DFT-r2SCAN run on orthorhombic Pa3SiN6 (Cmc2_1) finished: effective density of valence states at 300 K = 2.6e+20 per cm³, distance to the next valence band of its spin = 0.17 eV, distance to the valence top of the other spin = 2.05 eV
r²SCAN+rVV10 run on C4H5N3O5 (Cmc21) finished: mean Bader basin volume (C) = 5.3 Å³, mean Bader basin volume (H) = 2.0 Å³, mean Bader basin volume (O) = 16.1 Å³, mean Bader basin volume (N) = 14.0 Å³